crystal & system & functional & remark & d_min(Ni–Si) [angstrom] & maximum bond distance r_max(Ni–Si) [angstrom] & bond length between surface Ni and adsorbate I [angstrom] \\
\hline
clean NiSi(010) surface (indexed in Pnma with b as the shortest axis) & surface Ni atom (bonded to 4 Si, and to I of the adsorbate; 0.1 Å above the adsorbate-free surface's top heavy atom) beside reacted SiH2I2 (split into SiH2 (on Ni and Si), I (on Ni) and I (on Si)), adsorption density 0.89 nm⁻² & r²SCAN+rVV10 & the thin slab distorts; the surface is metastable, as it has a lower form; other products may be lower & 2.22 & 2.38 & 2.61 \\